compound	system	functional	remark	result
a-SiO₂ with an OH site density of 4.1 sites/nm²	reaction O-H* + Hf(NMe2)4 → O-Hf(NMe2)3* + HNMe2 (Hf(NMe2)4 = tetrakis(dimethylamido)hafnium) at a full inhibitor layer of benzotriazole (bound by benzotriazole + OH* → C6H4N3* + H2O; 2.1 per nm²), 1.45 nm² supercell, gas pressure 10 Pa	transition-state theory on optB88-vdW//r2SCAN+rVV10	not checked against measurements; one patch of a glass that a learned potential made; the slab has a lower form; with estimated vibrations	Arrhenius activation energy of the surface reaction starting from the adsorbed state at 250 °C 0.63 eV; log10 of the first-order rate constant for reaction of the adsorbed species, in s⁻¹, at 250 °C 4.5; log10 of the rate constant of the reverse reaction in s⁻¹ at 250 °C -3.5; E_a for desorption of the gaseous product (Arrhenius, 250 °C) 0.64 eV; log10 of the desorption rate constant of the gaseous product in s⁻¹ at 250 °C 10.0; log10 γ (γ = reaction probability per collision) at 250 °C -3.8
a-Al₂O₃ with an OH site density of 7.2 sites/nm²	reaction O-H* + Mo(MeCp)(CO)2(NO) → O-Mo(CO)2(NO)* + MeCpH (Mo(MeCp)(CO)2(NO) = dicarbonyl(methylcyclopentadienyl)(nitrosyl)molybdenum) at a full inhibitor layer of acetylacetone (enol) (bound by Hacac + OH* → C5H7O2* + H2O; 3.6 per nm²), less one molecule per cell,, 1.11 nm² supercell, gas pressure 10 Pa	transition-state theory on r2SCAN+rVV10	not checked against measurements; one patch of a glass that a learned potential made; the slab has a lower form; with estimated vibrations	Arrhenius activation energy of the surface reaction starting from the adsorbed state at 250 °C 1.70 eV; log10 of the prefactor of the reaction from the adsorbed state in s⁻¹ at 250 °C 11.7; log10 of the first-order rate constant for reaction of the adsorbed species, in s⁻¹, at 250 °C -4.7; log10 of the rate constant of the reverse reaction in s⁻¹ at 250 °C 8.4; log10 γ (γ = reaction probability per collision) at 250 °C -17.2